{"compound": "Rh(111) on TaSi2(0001) (C40 structure)", "method": "r²SCAN+rVV10", "remark": "this method failed its lab check", "interfacial cleavage energy [J/m²]": 5.40, "Wad (capped at 2γ_metal) [J/m²]": 5.34, "contact angle [degrees]": 0}
{"compound": "amorphous Sn0.8La0.2O1.9/4H-SiC", "method": "r2SCAN meta-GGA", "remark": "a learned potential made the glass", "insulator density [g/cm3]": 6.103, "optical permittivity of the dielectric": 3.932}
{"compound": "Cc Cu2GeS3(010) on top of Fdd2 Ag2O3(010)", "method": "r²SCAN+rVV10", "work of separation (WoS) [J/m²]": 2.82, "shortest interfacial contact distance [Å]": 1.52, "interface dipole potential [eV]": -0.95}
{"compound": "BiGa0.5Sc0.5O3/BaSnO3 on Sr0.5Pb0.5SnO3(001)", "method": "a dielectric-dependent hybrid with spin–orbit coupling", "VBO (BiGa0.5Sc0.5O3 − BaSnO3) [eV]": 0.813, "calculated band gap of BiGa0.5Sc0.5O3 [eV]": 3.660, "calculated band gap of BaSnO3 [eV]": 3.394}